Computed values

FeTi<sub>2</sub>VO<sub>7</sub> (iron titanium vanadium oxide) (P2<sub>1</sub>/c) by r2SCAN+U => maximum on-site magnetic moment 3.83 μB, volume magnetization μ<sub>0M</sub> 0.00 T, lowest energy among non-FM spin configurations, referenced to FM -57 meV per magnetic atom
Li<sub>2</sub>CrCl<sub>3</sub>F (C2/m) by r2SCAN+U (remark: the magnetic order is undecided) => maximum on-site magnetic moment 3.16 μB, volume magnetization μ<sub>0M</sub> 0.37 T, lowest energy among non-FM spin configurations, referenced to FM 0.5 meV per magnetic atom
LiMgMn<sub>2</sub>S<sub>4</sub> (lithium magnesium manganese sulfide) (Imma) by r²SCAN (remark: the magnetic order is undecided) => maximum on-site magnetic moment 4.28 μB, volume magnetization μ<sub>0M</sub> 0.00 T, magnitude of the spin polarization at the Fermi level 0.0 %, lowest energy among non-FM spin configurations, referenced to FM -12 meV per magnetic atom
GdCoSi<sub>3</sub> (gadolinium cobalt silicide) (I4mm) by GGA-PBE => maximum on-site magnetic moment 6.90 μB, volume magnetization μ<sub>0M</sub> 0.00 T, magnitude of the spin polarization at the Fermi level 0.0 %, lowest energy among non-FM spin configurations, referenced to FM -1 meV per magnetic atom
V<sub>2</sub>TcSi (vanadium technetium silicide) (F-43m) by r²SCAN => maximum on-site magnetic moment 1.85 μB, volume magnetization μ<sub>0M</sub> 0.51 T, magnitude of the spin polarization at the Fermi level 7 %, lowest energy among non-FM spin configurations, referenced to FM 36 meV per magnetic atom
PdVF<sub>7</sub> (palladium vanadium fluoride) (Cm) by r2SCAN+U => maximum on-site magnetic moment 1.28 μB, volume magnetization μ<sub>0M</sub> 0.00 T, lowest energy among non-FM spin configurations, referenced to FM -125.8 meV per magnetic atom
Eu<sub>2</sub>PCl (R-3m) by GGA-PBE => maximum on-site magnetic moment 6.74 μB, volume magnetization μ<sub>0M</sub> 1.50 T, magnitude of the spin polarization at the Fermi level 89 %, lowest energy among non-FM spin configurations, referenced to FM 4 meV per magnetic atom
CsBiFe2O5 (Pmc21) by r2SCAN+U => maximum on-site magnetic moment 3.68 μB, volume magnetization μ<sub>0M</sub> 0.00 T, lowest energy among non-FM spin configurations, referenced to FM -263 meV per magnetic atom
Zn<sub>2</sub>NiO<sub>4</sub> (zinc nickel oxide) (Imma) by GGA-PBE => maximum on-site magnetic moment 0.10 μB, volume magnetization μ<sub>0M</sub> 0.02 T, magnitude of the spin polarization at the Fermi level 22 %, lowest energy among non-FM spin configurations, referenced to FM 1 meV per magnetic atom
MnInGaO<sub>4</sub> (manganese indium gallium oxide) (R3m) by r2SCAN+U+rVV10 => maximum on-site magnetic moment 4.00 μB, volume magnetization μ<sub>0M</sub> 0.00 T, lowest energy among non-FM spin configurations, referenced to FM -98 meV per magnetic atom
intermetallic CaMn<sub>2</sub>SnBi (P3m1) by r²SCAN => maximum on-site magnetic moment 4.24 μB, volume magnetization μ<sub>0M</sub> 0.03 T, magnitude of the spin polarization at the Fermi level 24 %, lowest energy among non-FM spin configurations, referenced to FM -57 meV per magnetic atom
NaMnF<sub>4</sub> (sodium manganese fluoride) (I4<sub>1</sub>md) by r²SCAN => maximum on-site magnetic moment 3.22 μB, volume magnetization μ<sub>0M</sub> 0.60 T, lowest energy among non-FM spin configurations, referenced to FM 3 meV per magnetic atom [measured: NaMnF4 (P21/c): ordered moment 3.52 μB (for Mn, neutron diffraction)]
zircon-type DyCrO<sub>4</sub> by GGA-PBE (remark: 4f moments left out) => maximum on-site magnetic moment 0.74 μB, volume magnetization μ<sub>0M</sub> 0.14 T, magnitude of the spin polarization at the Fermi level 100 %, lowest energy among non-FM spin configurations, referenced to FM 14 meV per magnetic atom [measured: DyCrO4 (scheelite, I41/a): ordered moment 9.67 μB (for Dy, 1.2 K, neutron powder diffraction)]
Nb<sub>3</sub>Co<sub>10</sub>Al<sub>8</sub>Ge<sub>3</sub> (niobium cobalt aluminum germanide) (P-4m2) by r²SCAN => maximum on-site magnetic moment 0.65 μB, volume magnetization μ<sub>0M</sub> 0.00 T, magnitude of the spin polarization at the Fermi level 0.0 %, lowest energy among non-FM spin configurations, referenced to FM -6.2 meV per magnetic atom
UFeSi (uranium iron silicide) (Pnma) by GGA-PBE => maximum on-site magnetic moment 1.11 μB, volume magnetization μ<sub>0M</sub> 0.27 T, magnitude of the spin polarization at the Fermi level 45 %, lowest energy among non-FM spin configurations, referenced to FM 20 meV per magnetic atom
intermetallic ZrCoNiAl (F-43m) by r²SCAN => maximum on-site magnetic moment 1.47 μB, volume magnetization μ<sub>0M</sub> 0.41 T, magnitude of the spin polarization at the Fermi level 91 %, lowest energy among non-FM spin configurations, referenced to FM 31.4 meV per magnetic atom
Rb<sub>6</sub>Fe<sub>2</sub>Ge<sub>5</sub>As<sub>7</sub> (Cm) by r²SCAN => maximum on-site magnetic moment 3.07 μB, lowest energy among non-FM spin configurations, referenced to FM -216 meV per magnetic atom
Cu<sub>2</sub>MgMn<sub>3</sub>O<sub>8</sub> (copper magnesium manganese oxide) (R-3m) by r2SCAN+rVV10 => maximum on-site magnetic moment 2.66 μB, volume magnetization μ<sub>0M</sub> 0.75 T, lowest energy among non-FM spin configurations, referenced to FM 5 meV per magnetic atom [measured: CuMg0.5Mn1.5O4 (alloy, spinel, Fd-3m): saturation moment per atom 0.546 μB (4.2 K, treated at 700 C in N2, cooled very slowly)]
Mn<sub>5</sub>FeC<sub>3</sub> (manganese iron carbide) (Pmn2<sub>1</sub>) by r²SCAN => maximum on-site magnetic moment 2.56 μB, volume magnetization μ<sub>0M</sub> 1.93 T, magnitude of the spin polarization at the Fermi level 13 %, lowest energy among non-FM spin configurations, referenced to FM 78 meV per magnetic atom
intermetallic Ni<sub>6</sub>PdPt (P-6m2) by GGA-PBE => maximum on-site magnetic moment 0.77 μB, volume magnetization μ<sub>0M</sub> 0.58 T, magnitude of the spin polarization at the Fermi level 85 %, lowest energy among non-FM spin configurations, referenced to FM 64 meV per magnetic atom
LiEu<sub>2</sub>Si<sub>3</sub> (lithium europium silicide) (C2/m) by r²SCAN => maximum on-site magnetic moment 6.78 μB, volume magnetization μ<sub>0M</sub> 0.00 T, magnitude of the spin polarization at the Fermi level 0.0 %, lowest energy among non-FM spin configurations, referenced to FM -5 meV per magnetic atom
intermetallic Fe<sub>5</sub>CoGa<sub>2</sub> (P4/mmm) by r²SCAN => maximum on-site magnetic moment 2.69 μB, volume magnetization μ<sub>0M</sub> 1.71 T, magnitude of the spin polarization at the Fermi level 18 %, lowest energy among non-FM spin configurations, referenced to FM 132 meV per magnetic atom
Th<sub>2</sub>MnSi<sub>5</sub> (thorium manganese silicide) (Amm2) by r²SCAN => maximum on-site magnetic moment 1.38 μB, volume magnetization μ<sub>0M</sub> 0.00 T, magnitude of the spin polarization at the Fermi level 0.0 %, lowest energy among non-FM spin configurations, referenced to FM -17.6 meV per magnetic atom
FeCrTeO<sub>6</sub> (P4<sub>2</sub>nm) by r2SCAN+U => maximum on-site magnetic moment 4.01 μB, volume magnetization μ<sub>0M</sub> 0.24 T, lowest energy among non-FM spin configurations, referenced to FM -44 meV per magnetic atom
Ta4Co5Si3 (C2/m) by r²SCAN => maximum on-site magnetic moment 0.56 μB, volume magnetization μ<sub>0M</sub> 0.00 T, magnitude of the spin polarization at the Fermi level 0.0 %, lowest energy among non-FM spin configurations, referenced to FM -2 meV per magnetic atom
Ba2LuIrO6 (Fm-3m) by r²SCAN => maximum on-site magnetic moment 0.84 μB, volume magnetization μ<sub>0M</sub> 0.16 T, magnitude of the spin polarization at the Fermi level 100 %, lowest energy among non-FM spin configurations, referenced to FM 48 meV per magnetic atom
MnTaF<sub>8</sub> (manganese tantalum fluoride) (Cmmm) by r2SCAN+U+rVV10 (remark: the magnetic order is undecided) => maximum on-site magnetic moment 3.19 μB, volume magnetization μ<sub>0M</sub> 0.00 T, lowest energy among non-FM spin configurations, referenced to FM 0.0 meV per magnetic atom
CaMn<sub>3</sub>Pt<sub>4</sub>O<sub>12</sub> (calcium manganese platinum oxide) (Im-3) by r²SCAN (remark: the magnetic order is undecided) => maximum on-site magnetic moment 3.46 μB, volume magnetization μ<sub>0M</sub> 0.78 T, magnitude of the spin polarization at the Fermi level 80 %, lowest energy among non-FM spin configurations, referenced to FM 1 meV per magnetic atom
ZrCrAl (Cmcm) by r²SCAN => maximum on-site magnetic moment 2.94 μB, volume magnetization μ<sub>0M</sub> 0.00 T, magnitude of the spin polarization at the Fermi level 0.0 %, lowest energy among non-FM spin configurations, referenced to FM -226 meV per magnetic atom
Gd2Cu4GeSi3 (P4/mmm) by r2SCAN+rVV10 (remark: the magnetic order is undecided) => maximum on-site magnetic moment 7.06 μB, magnitude of the spin polarization at the Fermi level 4 %, lowest energy among non-FM spin configurations, referenced to FM 1 meV per magnetic atom
Sr<sub>2</sub>ZrReO<sub>6</sub> (strontium zirconium rhenium oxide) (I4/m) by r²SCAN => maximum on-site magnetic moment 1.34 μB, volume magnetization μ<sub>0M</sub> 0.00 T, lowest energy among non-FM spin configurations, referenced to FM -101 meV per magnetic atom
RbCuBr<sub>3</sub> (rubidium copper bromide) (Pbcn) by r2SCAN+rVV10 => maximum on-site magnetic moment 0.49 μB, volume magnetization μ<sub>0M</sub> 0.00 T, lowest energy among non-FM spin configurations, referenced to FM -11 meV per magnetic atom